First-principles data

Within DFT-PBEsol, TiV4W in F-43m is found to have a ħω_p (directional average) of 3.471 eV, an orientationally averaged ρλ figure of merit of 8.956 10⁻¹⁶ Ω m², a ν (Hill average) of 0.401, a polycrystalline longitudinal elastic wave velocity vl of 5.546 km/s, a polycrystalline transverse sound velocity of 2.257 km/s and an elastic-constant Debye temperature TD of 315.7 K.
MgIn2SnAs4 in I-42m (biaxially strained by +0.5% in the (001) plane) was studied in hybrid DFT (HSE06), where its εzz (z normal to the (001) plane) equals -0.555 %.
B6P2AsSb3 in P3m1 was studied in SevenNet-l3i5 (machine-learned potential), where its C44 equals 65.57 GPa, its ν (Hill average) equals 0.247, its calculated Vickers hardness (empirical relation) equals 10.02 GPa, its polycrystalline longitudinal elastic wave velocity vl equals 6.194 km/s, its polycrystalline transverse sound velocity equals 3.588 km/s and its elastic-constant Debye temperature TD equals 478.4 K.
PtSiO3 in C2/m was studied in MACE-MPA-0 (machine-learned potential) (remark: doubtful: it includes the strain energy of another functional's geometry), where its formation enthalpy equals -1.74 eV/atom.
Within DFT (r2SCAN), CdZn2Ga in P4/mmm (lattice fixed to that of AuZn2Ga) is found to have an electronic DOS in a window of about ±0.2 eV centered on the Fermi energy of 0.221 states/eV per atom, a ħω_p (directional average) of 9.347 eV, a Drude ħω_p (ab-plane component) of 10.66 eV, an intraband plasma frequency ωp (E ∥ c) of 5.913 eV, an orientationally averaged ρλ figure of merit of 9.082 10⁻¹⁶ Ω m² and a basal-plane ρλ of 7.097 10⁻¹⁶ Ω m².
Within PET-OMAD-S+D3(BJ) (machine-learned potential), In5GaSe3S3 in P3m1 is found to have a formation enthalpy of -0.51 eV/atom.
WMoSi4 in P4/nmm was studied in PET-OMat-S (machine-learned potential) (remark: without LO-TO splitting), where its maximum zone-center phonon frequency (no LO-TO splitting) equals 429 1/cm.
Ta2NiSi2 in Immm was studied in optPBE-vdW, where its electronic DOS in a window of about ±0.2 eV centered on the Fermi energy equals 0.255 states/eV per atom.